First-principles data

LDA run on tetragonal Ir2AgZn5 intermetallic (#139), ε_[100] = -0.5%, uniaxial finished: calculated band gap = 0.00 eV
PBEsol+DMFT run on monoclinic CrRu2Rh6 intermetallic (#12), -1.2% (001) biaxial strain finished: calculated band gap = 0.00 eV
r2SCAN+rVV10 run on ZrMoS2Te2 (P-6m2), on the lattice of TiMoS2Te2 finished: calculated band gap = 0.00 eV
HSE06 run on orthorhombic PtCd4 intermetallic (#68) finished: calculated band gap = 0.00 eV
HSE06@PBE run on rhombohedral potassium mercury phosphide (K4HgP2) (#166), -0.5% (11-20) biaxial strain finished: calculated band gap = 1.61 eV
TPSS run on monoclinic Cu2HgSnS2Se2 (#5) finished: calculated band gap = 0.00 eV
r2SCAN+SOC run on orthorhombic tungsten ruthenium silicide (WRu6Si5) (#65) finished: calculated band gap = 0.00 eV
PBEsol run on ilmenite NiTiO3 (remark: doubtful: two programs disagree under PBEsol) finished: calculated band gap = 0.91 eV